| compound | symmetry | functional | remark | result |
|---|---|---|---|---|
| AgAuF6 | P312 | r²SCAN | signs depend on the cell's orientation | ionic part of the EO coefficient r22 6.02 pm/V; ionic part of the EO coefficient r41 0.71 pm/V |
| AgCuGa2O4 | P-6m2 | r²SCAN | signs depend on the cell's orientation | ionic part of the EO coefficient r22 0.08 pm/V |
| Cu4ZrS4 | I-42m | r²SCAN | signs depend on the cell's orientation | ionic part of the EO coefficient r41 -0.65 pm/V; ionic part of the EO coefficient r63 -0.73 pm/V |
| V2O5 | Fdd2 | r²SCAN | signs depend on the cell's orientation | ionic part of the EO coefficient r42 -2.75 pm/V; ionic part of the EO coefficient r33 -1.90 pm/V; ionic part of the EO coefficient r51 -2.36 pm/V; ionic part of the EO coefficient r23 -0.08 pm/V; ionic part of the EO coefficient r13 0.10 pm/V |